Computed values

compound  space group  system  theory  remark  result
chalcopyrite AgAlS2  I-42d  -  DFT (PBEsol)  -  static dielectric constant ε$_0$ 8.3
Cd$_2$Fe$_3$Si  R$\bar{3}$m  +2.4% biaxial strain in the (0001) plane  SevenNet-0 (machine-learned potential)  -  elastic strain energy 7.474 meV atom⁻¹; avg. in-plane stress (+ = tension) 3.405 GPa
Al$_2$KNaSi$_2$  P4mm  -  PET-OMat-S (machine-learned potential)  -  elastic constant C$_{44}$ 5.77 GPa; VRH Poisson's ratio 0.317; polycrystalline P-wave velocity 4.614 km s⁻¹; speed of sound (shear waves, polycrystal) 2.389 km s⁻¹; elastic Debye temperature θ$_D$ 276.3 K
NiPt$_2$Ru  Fm$\bar{3}$m  -  DFT (PBEsol)  -  formation energy from the elements 0.26 eV atom⁻¹
hafnium disulphide (HfS$_2$)  R$\bar{3}$m  at 1.5 GPa  HSE06+D3  -  lowest zone-center optical phonon frequency (negative if imaginary) 162.5 cm^-1
Co$_2$PtTi  P4/mmm  -  SevenNet-l3i5 (machine-learned potential)  without LO-TO splitting  highest optical phonon frequency at Γ 234 cm^-1
AgAlCd$_2$Te$_4$  I$\bar{4}$2m  -  DFT (PBEsol)  -  conduction-band effective mass 0.08 m₀
PbSe$_3$Te$_2$Zn$_4$  R3m  -  PET-MAD-S 1.6 (machine-learned potential)  without LO-TO splitting  highest optical phonon frequency at Γ 212 cm^-1
K$_2$O$_7$SrTa$_2$  I4/mmm  at 12 GPa  DFT (PBEsol)  without LO-TO splitting  highest optical phonon frequency at Γ 849 cm^-1
AsBeLi  P6$_3$mc  -  AM05  -  directional harmonic mean hole mass ⟨1/m$_h$*⟩⁻¹ 0.227 m₀
LiCa2AsO  P4/mmm  -  TASK  -  directional harmonic mean hole mass ⟨1/m$_h$*⟩⁻¹ 0.249 m₀
Cd$_2$Pb$_4$S$_3$Se$_3$  C2/m  +0.75% uniaxial strain along [010]  GW (G0W0 from r2SCAN)  -  calculated energy gap 1.02 eV